{"compound": "NiV2F12", "space_group": "P-1", "method": "r²SCAN+U+rVV10", "ΔHf [eV atom⁻¹]": -2.70}
{"compound": "neptunium tetrabromide", "space_group": "P2/c", "method": "r²SCAN+rVV10", "electron density-of-states effective mass [m0]": 4.1, "effective conduction band density of states (300 K) [cm^-3]": 2.1e+20, "E(next same-spin CB) − E(lowest CB) [eV]": 0.05, "energy distance to the bottom of the conduction band of opposite spin [eV]": 0.91, "valence-band hole effective mass [m0]": 4.6, "m*_DOS,h [m0]": 2.6}
{"compound": "GaVMo₃S₈", "space_group": "R3m", "method": "r²SCAN", "shear modulus μ [GPa]": 50.4, "elastic modulus (E) [GPa]": 128, "Poisson ratio": 0.27, "density ρ [g/cm³]": 4.74, "bulk modulus B [GPa]": 92.9, "elastic anisotropy (universal index)": 0.10}
{"compound": "Ca₃Zn₂Al₉", "space_group": "Immm", "method": "r²SCAN", "density of states at the Fermi level [per eV per atom]": 0.31}
{"compound": "CeEr₂YN₄", "space_group": "P2/m", "method": "r²SCAN", "volume [Å³/atom]": 14.7}
{"compound": "Ta₁₀Nb₃", "space_group": "P1̄", "method": "r²SCAN", "tantalum 5d density of states at the Fermi energy per eV per tantalum atom": 1.07, "niobium 4d density of states at the Fermi energy per eV per niobium atom": 1.05}
{"compound": "LiRhS₂", "space_group": "P3̄m1", "method": "r²SCAN shifted to the HSE06 gap", "long-wavelength index of refraction": 3.19, "electronic contribution to the dielectric constant": 10.2, "RI at 589 nm": 4.04, "Δn(λ → ∞)": 0.409, "optical anisotropy Δn (589 nm)": 0.330, "direct absorption onset at α = 1 μm⁻¹ [eV]": 2.20}
{"compound": "Cs₂SiH₅F", "space_group": "I4mm", "method": "r²SCAN", "electron occupation of the 5p subshell per cesium atom": 6.0, "normalized first moment of the occupied Cs 5p projected density of states about the VBM [eV]": -7.65, "electron occupation of the 3p subshell per silicon atom": 2.4, "normalized first moment of the occupied Si 3p projected density of states about the VBM [eV]": -3.58, "electron occupation of the 1s subshell per hydrogen atom": 1.3, "normalized first moment of the occupied H 1s projected density of states about the VBM [eV]": -2.28}